First-principles data

We ran DFT-LDA on CaF2 in Fm-3m and found that its mh* (harmonic average over directions) is 1.945 m₀.
We ran SevenNet-0 (machine-learned potential) on W6Co3NiAl6 in #174 and found that its volume per atom is 14.5 A^3/atom.
When NaTaN2 in I-42d is calculated with WC, the calculated band gap Eg is 2.70 eV.
We ran PET-MAD-S 1.6+D3(BJ) (machine-learned potential) on SnGeBi4Se8 in Cm (remark: without LO-TO splitting) and found that its highest phonon wavenumber at q = 0 (without LO–TO splitting) is 206 cm⁻¹.
When the (100) LiSbS surface in #11 (8.8 Å thick) is calculated with HSEsol, the electron affinity is 3.92 eV.
We ran PET-OMat-S (machine-learned potential) on a Ge_{Pt}⁰ center in Ca2PtGe2 in #12 (pure-element reservoirs, 30-atom supercell) and found that its energy of formation is 1.38 eV.
When a Vac_{Se}⁰ center in CuIn2S2Se2 in #5 (periodic cell with 35 atoms) is calculated with BEEF-vdW, the DOS near EF (about ±0.4 eV) is 0.566 states/eV per atom.
We ran rVV10 on a Va_{Mo}⁰ center (site 1 of 2) in WMo2VTe8 in #156 (periodic cell with 36 atoms) (remark: doubtful) and found that its M_tot per cell is 2.902 Bohr magnetons.
When BaInAs in #62 is calculated with rMS-RPBEl (remark: doubtful: it includes the strain energy of another functional's geometry), the formation energy per atom is -0.85 eV/atom.
We ran r2SCAN+rVV10 on the (001) rock-salt CrN surface (6.1 Å thick) (remark: not the ground state; doubtful: it includes the strain energy of another functional's geometry) and found that its surface energy is 1.91 J/m2.
We ran r²SCAN on ZrTi3Ge2 in #42 and found that its DOS near EF (about ±0.4 eV) is 0.948 states/eV per atom.
We ran HSE on LaRhNiAl2 in P4/nmm (remark: doubtful: it includes the strain energy of another functional's geometry) and found that its formation energy per atom is -0.84 eV/atom.
When Na3MoO3F3 in R3 is calculated with GGA-PBEsol, the calculated largest energy gap near the Fermi level is 4.006 eV and the calculated E_LUMO − E_HOMO is 4.006 eV.
When a Vac_{Mo}⁰ center (site 2 of 2) in Hf2Mo4CN5 in #5 (pure-element reservoirs, 36-atom supercell) is calculated with MACE-MPA-0 (machine-learned potential), the energy of formation is 0.21 eV.
When the (111) L12 MnPd3 surface in #221 (11.1 Å thick) is calculated with HISS, the calculated band gap Eg is 0.00 eV.
When the (010) Nb2VSe4 surface in #12 (6.9 Å thick) is calculated with GGA-PBEsol (remark: not the ground state), the surface energy is 1.05 J/m2.
When a Sn_{Al} center in NiCuZnAl in #99 (1/8 substitution) is calculated with WC (remark: doubtful: it includes the strain energy of another functional's geometry), the substitution energy is 1.58 eV.
We ran MEAM (force field) on the (110) VPt4 surface in #87 (13.0 Å thick) and found that its surface energy is 2.81 J/m2.
We ran BLYP on a Vac_{Al}⁰ center (next to 6 Al, 3 Mo, 1 Ta and 2 Ti) in TiTaMo2Al8 in #44 (periodic cell with 36 atoms) and found that its DOS near EF (about ±0.4 eV) is 0.594 states/eV per atom.
When LaIr2GaGe in #129 is calculated with PET-OMat-S (machine-learned potential), the formation energy per atom is -0.79 eV/atom.
We ran GGA-PBEsol on the (100) Ga3N2P surface in #44 (10.2 Å thick) and found that its IP is 5.50 eV.
When the (010) ScHf2Zr3N6 surface in #12 (9.6 Å thick) is calculated with GGA-PBEsol, the work function is 2.95 eV.
When Zr2Zn3Al3 in #47 is calculated with GGA-PBEsol, the DOS near EF (about ±0.4 eV) is 0.290 states/eV per atom.
We ran GGA-PBEsol on MnAgIn2SeS3 in #8 and found that its DOS near EF (about ±0.4 eV) is 0.306 states/eV per atom, its spin polarisation near the Fermi level is -55.60 %, its largest single-site spin moment (m_max) is 3.749 Bohr magnetons and its energy of mixing ΔE_mix (reference states: MnAgIn2Se4 and MnAgIn2S4, both in space group I-42m) is 1.091 meV/atom.